Calculated properties

Zn₄Au₂Sr (P4₂/mnm) | r2SCAN | real part ε_1 of the complex permittivity for 633 nm light: -11 | imaginary part of the dielectric function at 633 nm: 21
Ag3Pd3Te8 (R-3m) | r2SCAN+rVV10 | 400–700 nm absorption cross section per volume of a sphere in water in the small-particle limit: 26 μm²/μm³ | 700–1350 nm absorption cross section per volume of a sphere in water in the small-particle limit: 7.0 μm²/μm³
GaAu₂Sr₂ (C2/c) | r2SCAN | nearest-neighbour Au–Ga distance: 2.70 Å | nearest-neighbour Sr–Au distance: 3.23 Å
Sr3Zn9In2 (Immm) | r2SCAN | real part ε_1 of the complex permittivity for 633 nm light: -12 | imaginary part of the dielectric function at 633 nm: 22